DFT results

1. MgZnO2 in R-3m, -1.6% biaxial strain in the (0001) plane: PBE0@PBE theoretical bandgap energy 5.00 eV; vs experimental value: Mg0.5Zn0.5O (alloy): band gap 4.5 eV (film, metastable solid solution)
2. PbSi3C4 in P3m1, -0.75% uniaxial strain along [11-20]: GGA-PBE mean ε$_{trans}$ 0.118 %
3. In4AlPAs4 in Cm, -3% biaxial strain in the (010) plane: PET-OMAD-S (machine-learned potential) elastic strain energy 16.58 meV atom⁻¹, mean in-plane stress σ$_∥$ (positive = tensile) -3.341 GPa
4. orthorhombic SiTeO$_4$ in Cmmm: GGA-PBEsol volume 11.0 Å3/atom